formula  space group  system  theory  result
BiSb3Te6  R3m  -1.2% uniaxial strain along [1-100]  PBE+D3  E<sub>strain</sub> 0.815 meV atom⁻¹; σ<sub>uniaxial</sub> (tensile > 0) -0.650 GPa
GeO<sub>4</sub>Si  Cmmm  uniaxial strain ε = +1.2% along [100]  GGA-PBE  E<sub>strain</sub> 1.512 meV atom⁻¹; σ<sub>uniaxial</sub> (tensile > 0) 4.988 GPa
C<sub>3</sub>MoN<sub>3</sub>Nb<sub>5</sub>  P3m1  -0.75% (0001) biaxial strain  SevenNet-l3i5 (machine-learned potential)  E<sub>strain</sub> 1.655 meV atom⁻¹; average in-plane normal stress (+ tensile, − compressive) -3.258 GPa
rhombohedral Bi<sub>2</sub>Se<sub>3</sub>  -  +0.8% (0001) biaxial strain  PBE+D3(BJ)  E<sub>strain</sub> 0.908 meV atom⁻¹; average in-plane normal stress (+ tensile, − compressive) 0.645 GPa
Ru<sub>5</sub>Si<sub>3</sub>  Pbam  uniaxial strain ε = +1.2% along [001]  PET-OMat-S (machine-learned potential)  E<sub>strain</sub> 1.582 meV atom⁻¹; σ<sub>uniaxial</sub> (tensile > 0) 3.243 GPa
zinc-blende HgSe  F-43m  +2.4% biaxial strain in the (001) plane  GGA-PBEsol  E<sub>strain</sub> 3.582 meV atom⁻¹; average in-plane normal stress (+ tensile, − compressive) 0.847 GPa
In<sub>3</sub>Ru  P4<sub>2</sub>/mnm  +3.6% (001) biaxial strain  MACE-MPA-0 (machine-learned potential)  E<sub>strain</sub> 24.36 meV atom⁻¹; average in-plane normal stress (+ tensile, − compressive) 4.644 GPa
cubic F<sub>6</sub>K<sub>2</sub>Si  Fm-3m  uniaxial strain ε = +1.6% along [001]  PET-OMat-S (machine-learned potential)  E<sub>strain</sub> 0.273 meV atom⁻¹; σ<sub>uniaxial</sub> (tensile > 0) 0.351 GPa
Na2NiO2  Immm  +1% uniaxial strain along [100]  GGA-PBEsol  E<sub>strain</sub> 0.860 meV atom⁻¹; σ<sub>uniaxial</sub> (tensile > 0) 2.262 GPa
HgKSb  P6<sub>3</sub>/mmc  -4.5% [1-100] uniaxial strain, lateral dimensions fixed  GGA-PBE  E<sub>strain</sub> 14.54 meV atom⁻¹; σ<sub>uniaxial</sub> (tensile > 0) -3.022 GPa
MoW<sub>3</sub>  P2/m  shear strain of +4.5% between the [001] and [010] directions  GGA-PBE  E<sub>strain</sub> 14.12 meV atom⁻¹; shearing stress 6.153 GPa
CdSSeZn  P3m1  +3% biaxial strain in (11-20), no Poisson relaxation  MACE-MPA-0 (machine-learned potential)  E<sub>strain</sub> 15.87 meV atom⁻¹; average in-plane normal stress (+ tensile, − compressive) 3.147 GPa
CLaLuO  R3m  uniaxial strain ε = -3% along [0001]  GGA-PBEsol  E<sub>strain</sub> 7.417 meV atom⁻¹; σ<sub>uniaxial</sub> (tensile > 0) -4.729 GPa
O<sub>8</sub>Ti<sub>3</sub>Zr  Cm  shear strain of +1.5% between the [001] and [010] directions  rigid-ion Morse (force field)  E<sub>strain</sub> 0.687 meV atom⁻¹; shearing stress 1.213 GPa
GaP  R-3m  +1.5% (0001) biaxial strain  GGA-PBE  E<sub>strain</sub> 5.062 meV atom⁻¹; average in-plane normal stress (+ tensile, − compressive) 2.418 GPa
O<sub>9</sub>Ru<sub>2</sub>Sr<sub>3</sub>Ti  Cmmm  uniaxial strain ε = +1.5% along [100]  SevenNet-0 (machine-learned potential)  E<sub>strain</sub> 1.457 meV atom⁻¹; σ<sub>uniaxial</sub> (tensile > 0) 2.503 GPa